First-principles data

compound, space group, system, theory, largest spin moment on one atom [μB], experimental value
NiO, "R-3m, No. 166", +5.4% shear strain between [1-100] and [0001], vdW-DF, 1.315, "unstrained NiO (NaCl type, rhombohedrally distorted, R-3m): ordered moment 1.8 μB (for Ni)"
NbBiFeLiO6, "Pm, No. 6", -, DFT-PBEsol, 3.917, -